At the r²SCAN level, Sc6Pt2S (No. 14) shows a net spin moment with SOC of 0.63 μB per formula unit.

At the r²SCAN+rVV10 level, Y7BiSe5 (No. 63) shows a net spin moment with SOC of 0.84 μB per formula unit.

At the r²SCAN level, Sc6RuSn2 (P-62m) shows a net spin moment with SOC of 1.01 μB per formula unit.

According to r²SCAN, Rb6PbF12 (No. 148) has a net spin moment with SOC of 2.00 μB per formula unit.

At the r²SCAN level, Sc2Sb (P4/nmm) shows a net spin moment with SOC of 0.38 μB per formula unit.

At the r²SCAN level, eta-carbide W6Fe6C shows a net spin moment with SOC of 13.99 μB per formula unit.

At the r²SCAN+rVV10 level, NaPu5Br12 (No. 12) shows a net spin moment with SOC of 28.31 μB per formula unit.

According to r²SCAN+rVV10, Ba2AuNpS5 (No. 36) has a net spin moment with SOC of 0.17 μB per formula unit.

According to r²SCAN, Pd14AgAu (Amm2) has a net spin moment with SOC of 4.64 μB per formula unit.

According to r²SCAN, Sr5Pa5O18 (No. 2) has a net spin moment with SOC of 0.44 μB per formula unit.

At the r²SCAN level, Ni3Pt2 (No. 6) shows a net spin moment with SOC of 3.12 μB per formula unit.

According to r²SCAN, Y7Ni2Te2 (No. 44) has a net spin moment with SOC of 0.87 μB per formula unit.